Simulation summary

We ran PBEsol ΔSCF on r2SCAN geometries on Mg on Ga's site next to a vacancy of As in zinc-blende GaAs [F-43m] (charge -2, atom: Mg with 3 As at 2.61 to 2.72 Å and 2 Ga at 2.89 to 3.30 Å, part of the defect) (remark: such values missed their lab check, which had only other elements; one k-point can split like atoms by about 0.3 eV; the frozen core may make Mg's shifts 10 to 20% too large; less sure, as charge may have moved towards the hole) and found that its Mg 2p XPS chemical shift vs. Mg on the Ga site (q = -1) is 0.51 eV. We ran HSE06 ΔSCF on r2SCAN geometries on Hf on Al's site next to Mg on Al's site in α-Al2O3 [R-3c] (charge 0, atom: Mg with 6 O at 1.90 to 2.14 Å, part of the defect) (remark: such values missed their lab check, which had only other elements; the frozen core may make Mg's shifts 10 to 20% too large) and found that its Mg 2p XPS chemical shift vs. Mg on the Al site (q = -1) is 0.58 eV. When the Sn–Mg complex (Sn_{In}–Mg_{In}) in c-In2O3 (charge 0, on the In site with 6 O at 2.13 to 2.23 Å and the In site with 6 O at 2.18 Å, atom: Mg with 6 O at 2.07 to 2.30 Å, part of the defect) is calculated with r2SCAN ΔSCF (remark: such values missed their lab check, which had only other elements; the frozen core may make Mg's shifts 10 to 20% too large), the Mg 2p XPS chemical shift vs. Mg on the In site (q = -1) is 0.50 eV, the initial-state component of the Mg 2p XPS chemical shift, referenced to magnesium substituting for indium in the -1 charge state is 0.49 eV and the core-hole screening contribution to the Mg 2p binding-energy shift with respect to substitutional Mg_In with charge -1 is 0.01 eV. When Mg on Hf's site next to interstitial Li in monoclinic HfO2 [P21/c] (charge -1, atom: Mg with 6 O at 2.01 to 2.31 Å and 1 Li at 2.30 Å, part of the defect) is calculated with HSE06 ΔSCF on r2SCAN geometries (remark: such values missed their lab check, which had only other elements; the frozen core may make Mg's shifts 10 to 20% too large), the Mg 2p XPS chemical shift vs. Mg on the Hf site (q = -2) is 0.14 eV. When the Mg–Mg complex (Mg_{Sc}–Mg_{Sc}) in C-type Sc2O3 (charge 0, on the Sc site with 6 O at 2.08 to 2.16 Å and the Sc site with 6 O at 2.12 Å, atom: Mg with 6 O at 2.07 to 2.34 Å, part of the defect) is calculated with r2SCAN ΔSCF (remark: such values missed their lab check, which had only other elements; the frozen core may make Mg's shifts 10 to 20% too large), the Mg 2p XPS chemical shift vs. Mg on the Sc site (q = -1) is 0.33 eV, the initial-state component of the Mg 2p XPS chemical shift, referenced to magnesium substituting for scandium in the -1 charge state is 0.33 eV and the core-hole screening contribution to the Mg 2p binding-energy shift with respect to substitutional Mg_Sc with charge -1 is 0.00 eV. When the Mg–Ge complex (Mg_{Ga}–Ge_{Ga}) in wurtzite GaN [P63mc] (charge 0, atom: Mg with 4 N at 2.02 to 2.07 Å, part of the defect) is calculated with r2SCAN ΔSCF (remark: such values missed their lab check, which had only other elements; the frozen core may make Mg's shifts 10 to 20% too large), the Mg 2p XPS chemical shift vs. Mg on the Ga site (q = -1) is 0.51 eV, the initial-state component of the Mg 2p XPS chemical shift, referenced to magnesium substituting for gallium in the -1 charge state is 0.50 eV and the core-hole screening contribution to the Mg 2p binding-energy shift with respect to substitutional Mg_Ga with charge -1 is 0.01 eV. When the vacancy–Mg complex (v_{N}–Mg_{B}) in h-BN [P63/mmc] (at the measured lattice, charge -2, atom: Mg with 3 N at 1.92 to 2.34 Å and 2 B at 2.29 to 2.30 Å, part of the defect) is calculated with HSE06 ΔSCF on r2SCAN geometries (remark: such values missed their lab check, which had only other elements; the frozen core may make Mg's shifts 10 to 20% too large), the Mg 2p XPS chemical shift vs. Mg on the B site (q = -1) is -0.78 eV.